Simulation summary

Formula; Symmetry; Case; Method; Result
HfN4NbTa2; #187; -; DFT (PBEsol); mean density of states in a window of roughly ±0.4 eV centred on E_F 0.230 states/eV per atom
AgBiP2Se6; #148; two-dimensional (2D) nanosheet, 2 layers; r2SCAN+D3(BJ); cleavage energy 0.31 J m-2
Al4C5HfZr; #160; -; r2SCAN meta-GGA; mean density of states in a window of roughly ±0.4 eV centred on E_F 0.141 states/eV per atom
CLi; #71; (100) facet, 10.9 Å film; DFT (PBE); calculated smallest direct gap 3.452 eV